Computed values

[DFT-HSE06] MgZr3Sn3O13 in P63: calculated band gap = 5.3 eV
[r2SCAN+rVV10] Ir2N in P63/mmc: energy of formation = 1.0 eV per atom
[r2SCAN+rVV10] Cs3B3Te2Se4 in C2/c: bulk modulus = 19 GPa
[r2SCAN+rVV10] Ta2S in P4/mmm: density = 12.85 g/cm³, cohesive energy = 7.25 eV/atom, states at Fermi level = 0.506 per eV per atom
[DFT-r2SCAN] BaZr2CAs2 in P4/mmm: bulk modulus = 70 GPa
[DFT-r2SCAN] (100)-oriented BaPtGe surface in P213: surface energy = 0.9 J/m²
[DFT-PBEsol] CaHf4Mo4Sn3B12 in P-3m1: volume = 13 Å³ per atom
[DFT-r2SCAN] (100)-oriented SnWO4 surface in P21/c: adsorption energy of H2O = -0.66 eV
[DFT-r2SCAN] Ti12Pt2C6N5 in R-3m: volume = 11 Å³ per atom
[DFT-r2SCAN] AuAlTe2 in I-42d: shear modulus = 21 GPa, Young's modulus = 55 GPa
[r2SCAN+U] Mn2CrTaO6 in R32: volume = 11 Å³ per atom
[DFT-r2SCAN] K2W3S4 in Pm-3m: energy of formation = -0.8 eV per atom
[r2SCAN, for its lowest face] CsCe24O48 in C2/m: surface energy = 0.15 J/m², work function = 1.89 eV
[r2SCAN+rVV10] Tl3CdBr2Cl3 in C2/m: shear modulus = 8 GPa, Young's modulus = 23 GPa
[DD-r2SCANH] Al2SF4 in P42/n: excess of the least direct gap over the band gap by DD-r2SCANH = 0.00 eV
[DFT-r2SCAN] (110)-oriented BaLa2Ir2H12Te surface in C2/m: surface energy = 0.4 J/m²